Relaxed structures from a DFT study of ZnEt2 adsorbed on hydroxylated α-Al2O3(0001), with 5.1 terminal OH and 5.1 bridging OH per nm²

They can include metastable forms and reference structures, such as a clean host or a free molecule. Learned potentials proposed many of the starting structures, and made any amorphous part.

A slab (Al56C4H38O98Zn), relaxed in r2SCAN+rVV10 with the first 56 atoms held:
197
Lattice="12.5758 0 0 -6.2879 10.891 0 0 0 36" pbc="T T F"
H 12.078 0.426 5.001
H 7.579 1.984 5.002
H 3.086 3.545 5.004
H -1.402 5.098 5.001
H 6.686 6.653 5.001
H 2.189 8.203 5
H -2.3 9.76 5
O 7.993 1.371 5.608
O 3.509 2.935 5.607
O -0.982 4.489 5.608
O 7.103 6.043 5.608
O 2.608 7.595 5.608
O -1.886 9.149 5.608
O 6.199 10.703 5.608
H 1.772 1.181 7.071
H 9.855 2.739 7.071
H 5.361 4.297 7.069
H 0.868 5.855 7.068
H -3.622 7.409 7.069
H 4.464 8.963 7.069
H -0.028 10.52 7.068
Al 7.934 1.521 7.303
Al 3.443 3.078 7.303
Al -1.048 4.633 7.303
Al 7.036 6.189 7.303
Al 2.545 7.744 7.303
Al -1.947 9.3 7.302
Al 6.138 10.855 7.303
O 1.209 1.086 7.858
O 9.293 2.642 7.858
O 4.803 4.198 7.859
O 0.311 5.755 7.858
O -4.18 7.31 7.858
O 3.904 8.866 7.857
O -0.588 10.422 7.856
O 10.981 0.625 8.012
O 3.784 1.529 8.037
O 6.489 2.181 8.012
O -0.707 3.085 8.038
O 1.997 3.737 8.011
O 7.378 4.64 8.038
O -2.493 5.293 8.012
O 2.887 6.196 8.038
O 5.591 6.848 8.012
O -1.605 7.752 8.038
O 1.1 8.405 8.012
O 6.479 9.307 8.038
O -3.392 9.96 8.012
O 1.988 10.864 8.038
Al 5.336 1.127 8.858
Al 0.845 2.683 8.858
Al 8.929 4.239 8.858
Al 4.438 5.795 8.858
Al -0.054 7.351 8.858
Al -4.545 8.906 8.858
Al 3.539 10.462 8.858
Al 2.731 0.521 9.201
Al 10.816 2.078 9.204
Al 6.326 3.631 9.203
Al 1.834 5.189 9.202
Al -2.656 6.744 9.203
Al 5.427 8.299 9.203
Al 0.936 9.856 9.202
O 4.302 0.081 10.094
O 6.745 0.548 10.124
O 9.606 0.966 10.14
O -0.189 1.638 10.1
O 2.252 2.103 10.128
O 5.115 2.519 10.14
O 7.899 3.193 10.099
O 10.342 3.664 10.136
O 0.625 4.075 10.143
O 3.407 4.744 10.096
O 5.851 5.214 10.131
O 8.712 5.631 10.147
O -1.086 6.301 10.099
O 1.355 6.77 10.126
O 4.22 7.186 10.136
O 7 7.857 10.1
O -3.139 8.329 10.126
O -0.274 8.743 10.136
O 2.509 9.414 10.095
O 4.949 9.884 10.126
O -4.768 10.3 10.139
Al -1.811 9.342 10.946
Al 12.558 0.005 10.952
Al 8.067 1.559 10.951
Al 3.577 3.114 10.953
Al -0.909 4.675 10.964
Al 7.172 6.226 10.96
Al 2.68 7.781 10.952
Al 5.405 1.029 11.461
Al 0.909 2.587 11.461
Al 9.002 4.145 11.466
Al 4.511 5.696 11.46
Al 0.014 7.26 11.464
Al -4.478 8.808 11.459
Al 3.606 10.364 11.461
O 8.358 0.067 12.276
O 11.219 0.49 12.286
O 1.083 0.959 12.324
O 3.862 1.626 12.279
O 6.728 2.043 12.28
O 9.175 2.516 12.322
O -0.624 3.189 12.291
O 2.236 3.596 12.288
O 4.682 4.066 12.322
O 7.468 4.74 12.288
O -2.252 5.163 12.314
O 0.185 5.623 12.318
O 2.975 6.294 12.263
O 5.835 6.707 12.29
O 8.272 7.178 12.329
O -1.538 7.849 12.259
O 1.341 8.266 12.283
O 3.786 8.73 12.306
O 6.561 9.405 12.273
O -3.16 9.826 12.284
O -0.713 10.294 12.308
Al 2.652 0.514 13.221
Al 10.741 2.074 13.224
Al 6.254 3.621 13.223
Al 1.765 5.182 13.2
Al -2.731 6.751 13.222
Al 5.351 8.291 13.211
Al 0.863 9.842 13.244
Al 8.136 1.458 13.544
Al 2.755 7.696 13.548
Al -1.761 9.251 13.529
Al 6.329 10.793 13.548
Al 3.648 3.018 13.554
Al -0.84 4.603 13.575
Al 7.249 6.13 13.567
O -0.236 8.839 14.333
O 6.981 0.417 14.401
O 9.682 1.057 14.378
O 2.489 1.971 14.418
O 5.193 2.611 14.385
O -1.984 3.537 14.434
O 0.712 4.169 14.388
O 6.094 5.079 14.418
O 8.809 5.728 14.414
O 1.605 6.608 14.372
O 4.306 7.276 14.374
O -2.906 8.198 14.402
O 5.175 9.741 14.395
O -4.697 10.399 14.381
O 7.76 3.056 14.528
O -0.326 1.492 14.569
O 3.286 4.611 14.552
O -1.145 6.226 14.624
O 6.877 7.727 14.572
O 2.365 9.248 14.577
O -2.123 10.843 14.55
Al 5.536 1.059 15.115
Al 1.03 2.614 15.093
Al 9.119 4.157 15.122
Al 4.639 5.732 15.113
Al 0.249 7.377 15.138
Al -4.347 8.856 15.119
Al 3.706 10.378 15.102
H 11.682 1.364 15.349
H 7.228 2.953 15.335
H 2.715 4.529 15.332
H 6.297 7.639 15.346
H -1.759 6.14 15.372
H 1.878 8.978 15.441
H -2.661 10.731 15.351
O 0.961 8.187 16.522
H 0.077 5.507 16.616
O 5.456 1.157 16.814
O 0.935 2.729 16.818
O 8.934 4.13 16.819
O 4.525 5.871 16.809
O -4.389 9.028 16.814
O 3.734 10.568 16.794
H -2.436 6.201 17.15
H 1.478 7.686 17.158
H 5.929 0.546 17.378
H 1.264 2.008 17.362
H 9.186 3.388 17.373
H 4.941 5.262 17.418
H -1.306 7.565 17.41
H -3.989 8.415 17.43
H 4.199 9.993 17.399
C -0.382 5.554 17.616
C -1.555 6.538 17.711
Zn -0.792 3.69 18.041
H -0.178 0.538 18.098
H 10.2 1.697 18.294
H 0.426 5.878 18.282
H -1.905 6.603 18.744
C 11.051 2.085 18.867
C -0.521 0.942 19.055
H 11.623 0.099 19.606
H 0.366 1.255 19.614
H 10.643 2.378 19.841

A slab (Al56C4H38O98Zn), relaxed in r2SCAN+rVV10 with the first 56 atoms held:
197
Lattice="12.5758 0 0 -6.2879 10.891 0 0 0 36" pbc="T T F"
H 12.078 0.426 5.001
H 7.579 1.984 5.002
H 3.086 3.545 5.004
H -1.402 5.098 5.001
H 6.686 6.653 5.001
H 2.189 8.203 5
H -2.3 9.76 5
O 7.993 1.371 5.608
O 3.509 2.935 5.607
O -0.982 4.489 5.608
O 7.103 6.043 5.608
O 2.608 7.595 5.608
O -1.886 9.149 5.608
O 6.199 10.703 5.608
H 1.772 1.181 7.071
H 9.855 2.739 7.071
H 5.361 4.297 7.069
H 0.868 5.855 7.068
H -3.622 7.409 7.069
H 4.464 8.963 7.069
H -0.028 10.52 7.068
Al 7.934 1.521 7.303
Al 3.443 3.078 7.303
Al -1.048 4.633 7.303
Al 7.036 6.189 7.303
Al 2.545 7.744 7.303
Al -1.947 9.3 7.302
Al 6.138 10.855 7.303
O 1.209 1.086 7.858
O 9.293 2.642 7.858
O 4.803 4.198 7.859
O 0.311 5.755 7.858
O -4.18 7.31 7.858
O 3.904 8.866 7.857
O -0.588 10.422 7.856
O 10.981 0.625 8.012
O 3.784 1.529 8.037
O 6.489 2.181 8.012
O -0.707 3.085 8.038
O 1.997 3.737 8.011
O 7.378 4.64 8.038
O -2.493 5.293 8.012
O 2.887 6.196 8.038
O 5.591 6.848 8.012
O -1.605 7.752 8.038
O 1.1 8.405 8.012
O 6.479 9.307 8.038
O -3.392 9.96 8.012
O 1.988 10.864 8.038
Al 5.336 1.127 8.858
Al 0.845 2.683 8.858
Al 8.929 4.239 8.858
Al 4.438 5.795 8.858
Al -0.054 7.351 8.858
Al -4.545 8.906 8.858
Al 3.539 10.462 8.858
Al 2.732 0.522 9.204
Al 10.817 2.076 9.203
Al 6.326 3.632 9.203
Al 1.835 5.188 9.204
Al -2.658 6.744 9.202
Al 5.427 8.3 9.203
Al 0.934 9.856 9.2
O 4.303 0.081 10.097
O 6.744 0.547 10.125
O 9.608 0.964 10.14
O -0.186 1.638 10.1
O 2.256 2.109 10.136
O 5.116 2.52 10.141
O 7.901 3.188 10.095
O 10.343 3.658 10.131
O 0.626 4.075 10.148
O 3.404 4.745 10.101
O 5.846 5.216 10.128
O 8.712 5.632 10.136
O -1.084 6.301 10.099
O 1.354 6.771 10.127
O 4.217 7.187 10.14
O 6.999 7.858 10.096
O -3.136 8.329 10.126
O -0.275 8.743 10.137
O 2.507 9.415 10.094
O 4.949 9.884 10.126
O -4.767 10.301 10.14
Al 2.679 7.786 10.949
Al 12.559 0.006 10.952
Al 8.068 1.557 10.953
Al 3.583 3.118 10.965
Al -0.914 4.671 10.959
Al 7.172 6.225 10.952
Al -1.813 9.34 10.951
Al 5.403 1.031 11.461
Al 0.918 2.589 11.466
Al 9.002 4.139 11.459
Al 4.506 5.702 11.465
Al 0.013 7.253 11.46
Al -4.478 8.809 11.461
Al 3.609 10.365 11.46
O 8.358 0.071 12.274
O 11.221 0.488 12.285
O 1.089 0.959 12.322
O 3.867 1.632 12.28
O 6.732 2.041 12.28
O 9.176 2.51 12.324
O -0.618 3.182 12.294
O 2.237 3.608 12.318
O 4.676 4.067 12.319
O 7.465 4.738 12.258
O -2.25 5.149 12.288
O 0.186 5.621 12.329
O 2.958 6.289 12.274
O 5.832 6.715 12.289
O 8.273 7.179 12.312
O -1.525 7.849 12.27
O 1.334 8.266 12.282
O 3.777 8.736 12.31
O 6.559 9.4 12.278
O -3.154 9.824 12.284
O -0.713 10.292 12.314
Al 2.662 0.513 13.222
Al 10.741 2.067 13.225
Al 6.26 3.62 13.203
Al 1.753 5.193 13.225
Al -2.733 6.738 13.211
Al 5.346 8.291 13.234
Al 0.857 9.851 13.215
Al 7.249 6.135 13.546
Al 2.732 7.692 13.539
Al -1.751 9.243 13.548
Al 6.339 10.792 13.544
Al 8.141 1.46 13.555
Al 3.662 3.035 13.574
Al -0.848 4.577 13.566
O 4.27 7.286 14.35
O 6.984 0.41 14.403
O 9.691 1.052 14.388
O 2.508 1.97 14.412
O 5.21 2.603 14.375
O -1.995 3.524 14.429
O 0.712 4.177 14.419
O 6.097 5.056 14.363
O 8.798 5.72 14.362
O 1.583 6.64 14.408
O -2.907 8.188 14.395
O -0.201 8.84 14.369
O 5.186 9.749 14.404
O -4.692 10.393 14.372
O 2.368 9.283 14.544
O -0.319 1.501 14.55
O 7.776 3.05 14.55
O -1.215 6.172 14.561
O 6.874 7.693 14.613
O -2.115 10.83 14.562
O 3.347 4.632 14.657
Al 5.537 1.058 15.118
Al 1.049 2.603 15.085
Al 9.118 4.181 15.119
Al 4.719 5.793 15.12
Al 0.134 7.302 15.118
Al -4.353 8.845 15.12
Al 3.735 10.387 15.118
H 11.702 1.399 15.342
H 7.214 2.957 15.337
H -1.784 6.088 15.345
H 1.823 9.187 15.344
H 2.753 4.555 15.424
H 6.381 7.462 15.44
H -2.649 10.696 15.365
O 5.247 6.344 16.663
O 5.454 1.194 16.812
O 0.987 2.582 16.811
O 8.949 4.36 16.8
H 2.147 5.724 16.824
O 0.013 7.459 16.808
O -4.292 9.105 16.804
O 3.624 10.464 16.813
H 5.783 5.795 17.238
H 1.332 1.817 17.279
H 5.873 0.588 17.421
H 0.465 6.881 17.424
H -3.875 8.505 17.42
H 4.047 9.841 17.403
H 10.818 2.343 17.456
H 9.34 3.785 17.458
H 3.005 4.489 17.742
C 2.228 5.264 17.822
Zn 0.58 4.285 18.243
C 10.938 2.363 18.545
H 3.627 6.794 18.532
H 11.609 1.534 18.778
C 2.679 6.335 18.824
H -1.828 4.501 18.906
H 1.945 7.139 18.927
H 9.965 2.103 18.978
C -1.091 3.701 19.052
H 2.808 5.906 19.821
H -0.949 3.65 20.137

A slab (Al56C4H38O98Zn), relaxed in r2SCAN+rVV10 with the first 56 atoms held:
197
Lattice="12.5758 0 0 -6.2879 10.891 0 0 0 36" pbc="T T F"
H 12.078 0.426 5.001
H 7.579 1.984 5.002
H 3.086 3.545 5.004
H -1.402 5.098 5.001
H 6.686 6.653 5.001
H 2.189 8.203 5
H -2.3 9.76 5
O 7.993 1.371 5.608
O 3.509 2.935 5.607
O -0.982 4.489 5.608
O 7.103 6.043 5.608
O 2.608 7.595 5.608
O -1.886 9.149 5.608
O 6.199 10.703 5.608
H 1.772 1.181 7.071
H 9.855 2.739 7.071
H 5.361 4.297 7.069
H 0.868 5.855 7.068
H -3.622 7.409 7.069
H 4.464 8.963 7.069
H -0.028 10.52 7.068
Al 7.934 1.521 7.303
Al 3.443 3.078 7.303
Al -1.048 4.633 7.303
Al 7.036 6.189 7.303
Al 2.545 7.744 7.303
Al -1.947 9.3 7.302
Al 6.138 10.855 7.303
O 1.209 1.086 7.858
O 9.293 2.642 7.858
O 4.803 4.198 7.859
O 0.311 5.755 7.858
O -4.18 7.31 7.858
O 3.904 8.866 7.857
O -0.588 10.422 7.856
O 10.981 0.625 8.012
O 3.784 1.529 8.037
O 6.489 2.181 8.012
O -0.707 3.085 8.038
O 1.997 3.737 8.011
O 7.378 4.64 8.038
O -2.493 5.293 8.012
O 2.887 6.196 8.038
O 5.591 6.848 8.012
O -1.605 7.752 8.038
O 1.1 8.405 8.012
O 6.479 9.307 8.038
O -3.392 9.96 8.012
O 1.988 10.864 8.038
Al 5.336 1.127 8.858
Al 0.845 2.683 8.858
Al 8.929 4.239 8.858
Al 4.438 5.795 8.858
Al -0.054 7.351 8.858
Al -4.545 8.906 8.858
Al 3.539 10.462 8.858
Al 2.732 0.52 9.204
Al 10.819 2.075 9.204
Al 6.325 3.632 9.202
Al 1.834 5.188 9.202
Al -2.659 6.745 9.2
Al 5.426 8.302 9.205
Al 0.936 9.855 9.201
O 4.306 0.077 10.095
O 6.747 0.546 10.127
O 9.611 0.964 10.144
O -0.188 1.634 10.101
O 2.253 2.104 10.128
O 5.118 2.52 10.136
O 7.898 3.19 10.099
O 10.337 3.66 10.126
O 0.624 4.075 10.139
O 3.407 4.746 10.096
O 5.848 5.217 10.129
O 8.707 5.632 10.139
O -1.088 6.303 10.094
O 1.356 6.77 10.123
O 4.217 7.188 10.141
O 6.997 7.861 10.1
O -3.138 8.327 10.128
O -0.274 8.743 10.137
O 2.51 9.415 10.096
O 4.952 9.888 10.137
O -4.766 10.299 10.145
Al -0.914 4.674 10.947
Al 12.565 0.007 10.971
Al 8.07 1.557 10.953
Al 3.579 3.114 10.952
Al 7.17 6.23 10.952
Al 2.677 7.784 10.95
Al -1.812 9.337 10.953
Al 5.409 1.026 11.46
Al 0.912 2.591 11.465
Al 8.995 4.139 11.457
Al 4.506 5.699 11.462
Al 0.015 7.253 11.457
Al -4.481 8.813 11.464
Al 3.615 10.366 11.466
O 8.363 0.07 12.274
O 11.222 0.494 12.315
O 1.081 0.957 12.32
O 3.873 1.627 12.261
O 6.733 2.04 12.283
O 9.172 2.511 12.327
O -0.638 3.179 12.272
O 2.24 3.602 12.289
O 4.682 4.067 12.315
O 7.461 4.737 12.277
O -2.263 5.155 12.285
O 0.184 5.625 12.307
O 2.968 6.286 12.28
O 5.83 6.714 12.29
O 8.269 7.181 12.319
O -1.525 7.851 12.271
O 1.339 8.261 12.275
O 3.788 8.735 12.319
O 6.561 9.413 12.293
O -3.15 9.823 12.286
O -0.706 10.288 12.321
Al 2.66 0.513 13.2
Al 10.741 2.074 13.229
Al 6.25 3.624 13.21
Al 1.754 5.18 13.235
Al -2.735 6.743 13.213
Al 5.353 8.301 13.233
Al 0.867 9.837 13.224
Al 8.141 1.453 13.549
Al 3.656 3.023 13.549
Al -0.86 4.581 13.533
Al 7.225 6.137 13.548
Al 2.75 7.68 13.544
Al -1.74 9.244 13.555
Al -6.228 10.824 13.59
O 0.674 4.18 14.345
O 6.989 0.407 14.405
O 9.694 1.056 14.397
O 2.506 1.944 14.367
O 5.205 2.606 14.368
O -2.008 3.532 14.413
O 6.082 5.074 14.403
O 8.777 5.736 14.382
O 1.595 6.639 14.406
O 4.295 7.277 14.38
O -2.898 8.191 14.403
O -0.197 8.829 14.383
O 5.195 9.76 14.438
O -4.671 10.39 14.382
O -1.225 6.176 14.531
O 2.365 9.281 14.499
O -0.246 1.537 14.646
O 7.767 3.047 14.559
O 3.28 4.577 14.614
O 6.867 7.725 14.573
O -2.097 10.832 14.573
Al 5.545 1.065 15.115
Al 1.126 2.689 15.116
Al 9.11 4.179 15.08
Al 4.627 5.725 15.125
Al 0.144 7.28 15.113
Al -4.341 8.843 15.118
Al 3.721 10.382 15.117
H 7.2 2.93 15.339
H -1.756 6.079 15.337
H 1.879 9.177 15.336
H -2.688 10.743 15.338
H -0.838 1.514 15.435
H 2.789 4.335 15.444
H 6.318 7.603 15.367
H 10.666 1.64 16.648
O 1.692 3.292 16.636
O 5.529 1.275 16.808
O 9.054 4.23 16.81
O 4.705 5.952 16.813
O -0.015 7.323 16.809
O -4.393 8.968 16.816
O 3.377 10.268 16.785
H -0.844 3.012 17.062
H 2.189 2.744 17.246
H 8.37 4.757 17.232
H 5.963 0.678 17.418
H 5.02 5.302 17.441
H 0.464 6.732 17.388
H -3.857 8.458 17.419
H 3.868 9.723 17.398
H 0.343 0.711 17.471
C 11.214 2.134 17.465
C -0.392 1.172 18.148
H 6.587 3.529 18.163
Zn 9.644 2.778 18.437
H 11.657 0.347 18.633
H 0.178 1.685 18.926
H 7.313 4.96 18.929
C 6.991 3.925 19.102
C 8.131 3.05 19.638
H 6.15 3.99 19.802
H 7.733 2.061 19.891
H 8.491 3.461 20.588
